DFT results

Formula	Symmetry	System	Method	Electronic density of states near the Fermi level (within about 0.4 eV) [states/eV per atom]
Si7C4Ge3	P1	B substituting for C (site 1 of 4), 1 in 8	LDA	0.123